Computed values

At the DFT (PBEsol) level, the band of the antisymmetric Si-Cl stretch of Cl bonded to Si (one mode per cell) at the reacting site before the step O-H* + O-Si(nPr)Cl2* → (O)2Si(nPr)Cl* + HCl (earlier: Si(nPr)Cl3 binds at O-H and loses Cl as HCl) on amorphous SiO2 with a surface OH density of 4.1 nm⁻² (slab model with a cell area of 1.5 nm²) (remark: not checked against measurements; one small patch, and a learned potential made the glass) shows a per-cell infrared absorption intensity for light polarized normal to the surface of 6.1 km/mol.
According to DFT (PBEsol), the band of the C-C stretch of CH bonded to two C and Ru (mixed with the bend of CH bonded to two C and Ru; the highest in wavenumber of 4 such; 2 modes per cell) at the reacting site after the step RuCp2 → Ru(C5H5)* + C5H5* on Ru(0001), with a quarter layer of O in hcp hollows (2×2) (1.0 nm² cell) (remark: not checked against measurements; the product may have lower forms) has a per-cell infrared absorption intensity for light polarized normal to the surface of 0.0 km/mol.
According to rev-vdW-DF2, an ordered monolayer of the carboxylic acid C3H6O2 (R-COOH → RCOO* + ½ H2, R = ethyl) on bare Pt(111) (5 molecules per nm², 1 per cell) has an average number of bonds to the surface of 2 per molecule and an average O–Pt bond length (molecule–surface) of 2.12 Å.
At the HSE06 ΔSCF on r²SCAN+rVV10 geometries level, a surface Hf atom (bonded to 6 O, and to O of the adsorbate; 2.0 Å below the adsorbate-free surface's top heavy atom) beside adsorbed atomic O on hydroxylated m-HfO2(-111) with 2.3 terminal OH, 2.3 bridging OH and 2.3 H2O per nm² (surface coverage 0.76 nm⁻²) (remark: its lab check passed, but had no case like this; less sure for a transition metal in a compound) shows a ΔBE(Hf 4f7/2) vs. the substrate peak of 0.08 eV.
At the HSE06 at r²SCAN's lattice level, the complex formed by interstitial Be and substitutional P on the N site in GaN (charge +2, Cs symmetry, local vibrational mode: the 2nd highest of 6) (remark: may lie within the host's longitudinal optical band) shows a harmonic wavenumber of 796 cm⁻¹.
At the HSE06-D3(BJ)//r²SCAN+rVV10 level, the ligand transfer F* + SiCl2(CH3)2 → Cl* + SiFCl(CH3)2, which hands Cl to a top Hf atom (originally bonded to 6 F) on a-HfOF2 (in-plane supercell area: 1.39 nm2) (remark: not checked against measurements; one site of one small amorphous model) shows an energy of the deepest well located, relative to the separated reactants of -1.40 eV and a ΔE (most strongly bound state found → separated products) of 1.19 eV.
According to PBEsol + Landauer transport, Ta in fcc Rh (at the Σ3 (111)[1-10] coherent twin STGB) (substitutional at Rh site, 5.33 solute atoms/nm²) (remark: the same calculation in r2SCAN missed its lab check on pure metals' clean boundaries; may not be converged) has an impurity-induced excess boundary resistance (resistance × area) of 0.252 fΩ m², an ASR (area-specific resistance) of 0.330 fΩ m², a R̄ of 42.1 % and a Landauer conductance per unit area of 1.276 ×10¹⁵ S/m².
At the PBEsol on HSE06 geometries level, the complex formed by interstitial H and substitutional P on the Si site in 3C-SiC [#216] (3C polytype, charge +1, spin 1/2, about C3v symmetry, nucleus: C with 4 Si at 1.87 to 1.90 Å, 3.56 Å from the atom with the most spin, mean of 3 alike) (remark: this charge is never the stable one) shows an isotropic ¹³C hyperfine coupling constant of 11.5 MHz, an axial component b of the carbon-13 hyperfine tensor (A∥ = a + 2b) of 0.18 MHz and an atomic spin population (Voronoi partitioning) of 0.002 electrons.
According to r²SCAN on HSE06 geometries, Sr on Ga's site in beta-Ga2O3 [C2/m] (charge +2, spin 3/2, on the Ga site with 6 O at a mean 2.00 Å, about Cs symmetry, nucleus: Ga with 4 O at 1.81 to 1.87 Å, 3.89 Å from the atom with the most spin, mean of 2 alike) (remark: a lower, rearranged state exists; a state with opposed spins is lower; the ground state is unsure; the isotropic part lacks core polarization; in a test radical the isotropic part was over 25% off the all-electron value) has a gallium-69 contact hyperfine constant of -19.9 MHz and a b(⁶⁹Ga) (axial hf term, A∥ = a + 2b) of -0.32 MHz.
According to HISS, substitutional Ag on the Cd site in CdTe (net spin moment: 1 μB for charge 0, 0 μB for charge -1) (remark: this method missed its lab check) has an acceptor ionization energy (0/−) of 0.17 eV and a trap depth Ec − Et (0/−) of 1.68 eV. In experiments on CdTe (F-43m), the defect level above the valence band is 108 meV (for Ag, acceptor, substitutional, photoluminescence) and the defect level above the valence band is 108 meV (for Ag, substitutional acceptor, photoluminescence).
According to PBEsol on rescaled r²SCAN geometries, a freestanding 0.57-nm-diameter nanowire oriented along the [110] direction of OsAl [#221] (8-atom Al4Os4 repeat unit) (remark: this method missed its lab check on elements' work functions; partly reconstructed from the ideal cut) has a workfunction ϕ of 4.33 eV.
According to r²SCAN+rVV10 on rescaled rev-vdW-DF2 geometries, H in place of one Mo atom 4.6 Å below the Mo(100) surface (H sits at the side of the vacancy, whose formation is included) (remark: the same calculation in rev-vdW-DF2 missed its lab check on pure metals) has an E_f(H_Mo) with μ_H = ½ E(H2, g) and μ_Mo from bulk Mo of 3.12 eV.
At the HSE06 hybrid DFT level, interstitial Rh in Si (charge +1, spin 1, about Td symmetry, nucleus: Si with 4 Si at 2.36 to 2.40 Å and 1 Rh at 2.75 Å, 2.75 Å from the atom with the most spin, mean of 6 alike) (remark: rough, as it's sensitive to the k-mesh; the isotropic part lacks core polarization) shows a ²⁹Si isotropic hf coupling (Axx + Ayy + Azz)/3 of -4.47 MHz and an axial component b of the ²⁹Si hyperfine tensor (A∥ = a + 2b) of -2.32 MHz.
At the HSE06 hybrid DFT level, a vacant O site near the boundary between HfO2/SiO2 and a Si0.75Ge0.25(001) layer constrained to the in-plane Si lattice constant (in a-SiO2, 1.3 Å from Si0.75Ge0.25/SiO2 interface 1 at the top Si0.75Ge0.25(001) surface) (remark: one site in one model; shallow levels aren't counted) shows a charge state with the lowest formation energy at every Fermi level in the Si0.75Ge0.25 gap of 0.00 e.
At the r²SCAN+rVV10 level, substitutional Se on the Sb site in ordered AlSb0.75As0.25 [#215] (ordered phase of the alloy) shows a QTAIM charge of the Se atom with the defect in the +1 charge state of -1.57 e.
According to HSE06 on r²SCAN+rVV10 geometries, non-polar orthorhombic (Pbcn) HfO2 with N on 1.56% of the anion sites and H on 1.56% of the anion sites (σ = 0, Hf32O62NH supercell) (remark: not checked against measurements) has a ΔE relative to the polar Pca2_1 phase of 11.6 meV per formula unit.
At the r2SCAN meta-GGA level, interstitial H in amorphous In-Ga-Sn-Zn oxide (In:Ga:Sn:Zn = 2:1:1:2) (145-atom sample no. 3, Fermi level at the conduction band minimum, against ½H2) (remark: a learned potential made the glass; not checked against measurements) shows a formation energy of the most favorable site in the +1 charge state of -1.12 eV and a formation energy at the most stable site in charge state -1 (hydride only at charge -1) of 0.62 eV.
At the HSE06 hybrid DFT level, the complex formed by interstitial H and substitutional B on the In site in InP (charge 0, spin 1/2, about C3v symmetry, nucleus: In with 4 P at 2.55 to 2.56 Å, 6.29 Å from the atom with the most spin, mean of 3 alike) (remark: this charge is never the stable one; the isotropic part lacks core polarization) shows a smallest-magnitude principal component of the indium-115 hyperfine interaction of 25.1 MHz, a principal ¹¹⁵In hyperfine coupling constant of intermediate magnitude of 25.4 MHz and an A(¹¹⁵In) principal value (largest in magnitude) of 34.2 MHz.
At the LAK on r²SCAN geometries level, an O atom (bonded to 1 In and 3 Zn; 2.90 Å from the defect) at an O vacancy (charge 0; the missing O was bonded to 2 In and 2 Zn; nearest metals In at 1.5 Å, Zn at 2.0 Å, In at 2.5 Å, Zn at 2.5 Å and Zn at 3.3 Å) in amorphous In-Zn mixed oxide with a molar In-to-Zn ratio of 1:5 (remark: such values missed their lab check; a learned potential made the glass; includes a lasting rearrangement of the glass) shows a ¹⁷O quadrupolar coupling constant C_Q of -2.87 MHz.
At the PBEsol + Kubo-Greenwood level, a random distribution of Ru on the Zr sublattice of ZrN [#225] (6% of Zr sites, equivalent to 2.9 per 100 total lattice sites, no thermal vibrations, isotropic average) shows an electrical resistivity in the T → 0 limit of 35.4 μΩ cm and a residual resistivity per unit defect concentration of 12 μΩ cm per % of sites.
At the RPBE on r²SCAN geometries level, substitutional Mo on the vanadium site in V2N [#162] (chemical potentials bounded by the elemental phases or spontaneous vacancy formation, competing compounds not considered) (remark: not checked against measurements) shows a heat of solution of bulk molybdenum at the V-rich limit of 1.06 eV and a heat of solution of bulk molybdenum at the N-rich limit of -0.21 eV.
According to HSE06 on r²SCAN geometries, an O atom (bonded to 3 In and 1 Zn; 3.21 Å from the defect) at an O vacancy (charge +2; the missing O was bonded to 1 In and 3 Zn; nearest metals Zn at 2.2 Å, In at 2.3 Å, Zn at 2.3 Å, Zn at 2.9 Å and Zn at 3.7 Å) in In-Ga-Zn oxide (amorphous, 5:1:6 metal atomic ratio) (remark: such values missed their lab check; a learned potential made the glass; includes a lasting rearrangement of the glass) has a ¹⁷O quadrupolar coupling constant C_Q of -1.58 MHz.
At the r²SCAN + T-matrix and Boltzmann transport level, H on Sb's site in zinc-blende GaSb [F-43m] (neutral, H relaxed off the site, like an interstitial beside a vacancy, 1e20 defects/cm³) (remark: this method missed its lab check; rough, as an atom is too loosely held to be harmonic) shows a κL (300 K, defect mass perturbation only) of 25.7 W/m-K and a lattice thermal conductivity at 300 K with defect scattering from force-constant changes only of 7.87 W/m-K.
At the rev-vdW-DF2 level, the band of the bend of OH bonded to two Al (the 3rd highest in wavenumber of 7 such; one mode per cell) at the reacting site before the step O-H* + (O)2MoF4* → (O)3MoF3* + HF (earlier: MoF6 binds at O-H and loses F as HF, then the grafted group loses F as HF to another O-H) on hydroxylated (0001) surface of α-Al2O3 at a bridging OH coverage of 15.3 nm⁻² (slab model with a cell area of 1.4 nm²) (remark: not checked against measurements) shows a per-cell infrared absorption intensity for light polarized normal to the surface of 16 km/mol.
According to BEEF-vdW on rev-vdW-DF2 geometries, an ordered monolayer of the alkyne C10H18 (R-C≡CH → RCC* + ½ H2, R = octyl) on clean NiAl(110) (remark: this kind of calculation missed its lab check) has an optimal packing density in terms of energy per molecule, comparing 3.46 and 4.33 of 4.33 molecules/nm².
According to HSE06 hybrid DFT, near-interface In_Si in an a-SiO2/a-InGaZnO4 stack (5.8 Å into the amorphous SiO2 from interface 2, at a site bonded to 4 O, Fermi level at the VBM of amorphous InGaZnO4, against tetragonal In and Si) (remark: one site in one model; not converged with the cell's size; a hybrid's energy for a metal is a doubtful reference; not checked against measurements) has a formation energy of the +2 charge state of 4.36 eV and a formation energy of the +1 charge state of 5.71 eV.
According to optB88-vdW//rev-vdW-DF2, SiH3SiHSiH3 adsorbed on Si-terminated CoSi2(111) precovered with 9.0 Cl per nm² (1.12 nm² cell) (remark: the same calculation in rev-vdW-DF2 missed its lab check on clean surfaces; the layer rearranges into a higher form than its reference, and a lower one may exist; may include a further rebuilding of the surface) has an E_form using SiH4 gas and H2 gas as references of 1.11 eV.
According to r²SCAN+rVV10 on r²SCAN geometries, an extra Rh atom in amorphous SrTiO3 (Fermi level at mid-gap) (remark: not checked against measurements; a learned potential made the glass) has a most stable charge state of 1 e.
At the PBEsol ΔSCF on r²SCAN geometries level, the complex formed by a vacancy on the O sublattice and substitutional Li on the Mg site in MgO (charge -1, atom: Li with 5 O at 2.08 to 2.17 Å, part of the defect) (remark: such values missed their lab check, which had only other elements) shows a ΔEB(Li 1s) relative to Li_Mg (q = -1) of -0.30 eV.
At the PBEsol on HSE06 geometries level, an As dangling bond (backed by one As, one Ga and one In) with S in place of the As (charge 0; 1.3 Å into the In0.5Ga0.5As from the interface; nearest its centre are S at 0.0 Å, As at 2.4 Å and Ga at 2.5 Å) in a stack of Al2O3 on In0.5Ga0.5As(001) (As-term.) (remark: atoms' shifts narrowly missed their lab check; one small model of the interface; the alloy is an ordered stand-in) shows a change in initial-state As 3d binding energy caused by the defect at one atom 2.4 Å from its centre of 0.32 eV, a change in initial-state Ga 2p binding energy caused by the defect at one atom 2.5 Å from its centre of 0.03 eV, a change in initial-state In 3d binding energy caused by the defect at one atom 2.5 Å from its centre of 0.06 eV, a change in initial-state As 3d binding energy caused by the defect at one atom 3.6 Å from its centre of 0.01 eV, a change in initial-state In 3d binding energy caused by the defect at one atom 3.8 Å from its centre of 0.02 eV and a change in initial-state As 3d binding energy caused by the defect at one atom 3.9 Å from its centre of 0.00 eV.
At the RPBE//r²SCAN+rVV10 level, the etch step (*N)SiF3 + HF(g) + HF(g) → *NH + HF(g) + SiF4(g) (HF breaking the last Si-N back bond, with a second HF as the proton's relay; once the site has reacted with 2 HF) on amorphous Si3N4 functionalized with NH2 (4.3/nm²) and NH (4.3/nm²) (Si site with initial Si-F bond lengths of 1.57, 1.58 and 1.59 Å and Si-N of 1.68 Å, cleavage of the 1.68 Å bond, 1.16 nm² surface cell) (remark: not checked against measurements; its edge-sharing tetrahedra may be unusually reactive; one patch of a glass that a learned potential made; one site of one small amorphous model; the by-product is still bonded; the reference surface relaxed to a lower form; the surface is metastable, as it has a lower form) shows an E(adsorbed products) − E(separated reactants) of -0.56 eV.
According to r2SCAN meta-GGA, 4H-SiC (P63mc) with Ti on 2.78% of the C sites (1.3×10²¹ cm⁻³) (periodic array of neutral dopants, site beside 4 Si (quasi-cubic), at the undoped r2SCAN lattice, second-lowest competing form, site symmetry m) (remark: not checked against measurements) has an energy relative to the preferred form with site symmetry m of 0.80 eV, an average Ti nearest-neighbor distance of 2.351 Å, a shortest bond length around Ti of 2.049 Å, a d_max(Ti–NN) of 2.671 Å and a displacement of the Ti atom from its ideal lattice site of 1.33 Å.